First-principles data

HSE run on zinc-blende GeSi (space group #216), point defect W_{Si}, chemical potentials referenced to the elemental phases (remark: a hybrid suits this metal reservoir poorly; not checked against measurements) finished: energy of defect formation with the Fermi level at the gap centre = 3.87 eV, favoured charge state with the Fermi energy at the middle of the band gap = 0.00 e, charge-state 0 formation energy (EF at the VB maximum) = 3.87 eV, charge-state -1 formation energy (EF at the VB maximum) = 4.93 eV
rev-vdW-DF2 with HSE06 band edges run on Cu2O (space group Pn-3m), Na on Cu's site, with the pure elements as reservoirs (remark: not converged with the cell's size; not checked against measurements) finished: energy of defect formation with the Fermi level at the gap centre = -1.17 eV, favoured charge state with the Fermi energy at the middle of the band gap = 0.00 e
r²SCAN with HSE06 band edges run on wurtzite InN (space group P63mc), interstitial Co, with the pure elements as reservoirs (remark: an unsure finite-size correction; a lower state may be missing; not checked against measurements) finished: energy of defect formation with the Fermi level at the gap centre = 1.01 eV, favoured charge state with the Fermi energy at the middle of the band gap = 2 e
r²SCAN+rVV10 with HSE06 band edges run on h-BN, point defect C_{N}, chemical potentials referenced to the elemental phases (remark: not checked against measurements) finished: energy of defect formation with the Fermi level at the gap centre = 4.22 eV, favoured charge state with the Fermi energy at the middle of the band gap = -1 e
HSE run on α-Ge, point defect Ir_{Ge}, chemical potentials referenced to the elemental phases (remark: an unsure finite-size correction; a hybrid suits this metal reservoir poorly; not checked against measurements) finished: energy of defect formation with the Fermi level at the gap centre = 0.92 eV, favoured charge state with the Fermi energy at the middle of the band gap = 0.00 e, charge-state +1 formation energy (EF at the VB maximum) = 0.80 eV, charge-state 0 formation energy (EF at the VB maximum) = 0.92 eV, charge-state -1 formation energy (EF at the VB maximum) = 1.32 eV
r²SCAN+rVV10 with HSE06 band edges run on cristobalite-like GeSe2 (space group #122), point defect C_{i}, chemical potentials referenced to the elemental phases (remark: a lower state may be missing; not checked against measurements) finished: energy of defect formation with the Fermi level at the gap centre = 2.97 eV, favoured charge state with the Fermi energy at the middle of the band gap = 0.00 e
HSE run on YAG (Y3Al5O12), point defect Ti_{i}, chemical potentials referenced to the elemental phases (remark: a lower state may be missing; a hybrid suits this metal reservoir poorly; not checked against measurements) finished: energy of defect formation with the Fermi level at the gap centre = 0.83 eV, favoured charge state with the Fermi energy at the middle of the band gap = 3 e, charge-state +4 formation energy (EF at the VB maximum) = -11.25 eV, charge-state +3 formation energy (EF at the VB maximum) = -8.61 eV, charge-state +2 formation energy (EF at the VB maximum) = -4.46 eV, charge-state 0 formation energy (EF at the VB maximum) = 6.87 eV
rev-vdW-DF2 with HSE06 band edges run on As2Se3 (space group #12), point defect S_{Se}, 4i lattice site bonded to 3 As, mean bond length 2.64 Å, formation energies referenced to the elements in their standard phases (remark: not checked against measurements) finished: energy of defect formation with the Fermi level at the gap centre = -0.06 eV, favoured charge state with the Fermi energy at the middle of the band gap = 0.00 e